Simulation summary

compound	space group	functional	remark	result
trigonal ordered In0.5Ga1.5O3	P-3m1	r2SCAN	-	atomic volume 11 Å^3/atom
tetragonal Ag3SbS4	I-42m	r2SCAN+rVV10	-	theoretical band-gap energy 0.5 eV
Co3Ni3Cu	P4/nmm	r2SCAN	the magnetic order is undecided	magnetization M 0.0 μB/atom
TiGa3Si2	P6/mmm	r2SCAN	-	atomic volume 16 Å^3/atom